DFT results

Task: estimate the hybrid DFT (HSE06) result for an As dangling bond (backed by two Ga) with Se in place of the As near the interface of Al2O3 on As-terminated GaAs(001) (0.7 Å into the GaAs from interface 1, the upper As-terminated (001) face of GaAs against Al2O3) (remark: one site in one model; a metastable level; the carrier is trapped on other atoms nearby; this method missed its lab check).
Answer: transition level above valence band of GaAs (+2/+1) 0.02 eV